Calculated properties

Formula	Space group	Theory	Result
chalcopyrite zinc silicon nitride	-	M06-SX	calculated band gap 4.92 eV
orthorhombic Cs2Rb6Te3Se	Fmm2	DFT-PBEsol	static dielectric constant 6.3
orthorhombic Sc2TiCu3	Cmmm	DFT (r2SCAN)	density of states within about 0.2 eV of the Fermi level 0.853 states/eV per atom; spin polarisation near the Fermi level 27.72 %; largest spin moment on one atom 0.826 μB
trigonal TiPtS3Se	P3m1	rVV10	volume 20.4 Å³/atom
orthorhombic Pt2CuIn	Pmmm	DFT-PBEsol	density of states within about 0.2 eV of the Fermi level 0.259 states/eV per atom; mean Fermi velocity 8.906 10⁵ m/s; shear modulus (Hill average) 62.70 GPa; Young's modulus (Hill average) 170.1 GPa; Drude plasma energy (mean over directions) 6.293 eV; resistivity times mean free path, ρλ (mean over directions) 12.08 10⁻¹⁶ Ω m²
orthorhombic Ca8N2Sb2TeSe	Amm2	DFT-PBEsol	lowest optical phonon at the zone centre (negative if imaginary) 53.83 cm⁻¹
tetragonal AuAg2In	I4/mmm	DFT-PBEsol	calculated band gap 0.00 eV
zincblende Sn0.5Ge0.5	-	DFT-PBEsol	density of states within about 0.4 eV of the Fermi level 0.067 states/eV per atom; highest zone-centre vibration of the computed cell 226.2 cm⁻¹; energy of mixing from Ge and Sn in the Fd-3m structure 29.93 meV/atom